Simulation summary

Within DFT (r2SCAN), Fe2As3Se [Pm] is found to have a states at the Fermi level of 0.20 per eV per atom. Zn2SnTe4 [P-42m] was studied in r2SCAN+rVV10, where its states at the Fermi level equals 0.005 per eV per atom. FeNi$_{6}$Rh$_{2}$ [C2/m] was studied in DFT (r2SCAN), where its states at the Fermi level equals 0.86 per eV per atom. EuNiGe$_{2}$ [Cmcm] was studied in DFT (r2SCAN), where its states at the Fermi level equals 0.63 per eV per atom. Within DFT (r2SCAN), Ba2Ir3PdSn4 [P-4m2] is found to have a states at the Fermi level of 0.67 per eV per atom. La5Mg4Ga4 [I4/m] was studied in DFT (r2SCAN), where its states at the Fermi level equals 0.63 per eV per atom. RuZn$_{5}$ [Immm] was studied in DFT (r2SCAN), where its states at the Fermi level equals 0.31 per eV per atom. SrRh$_{2}$Zn$_{2}$ [I4/mmm] was studied in DFT (r2SCAN), where its states at the Fermi level equals 0.54 per eV per atom.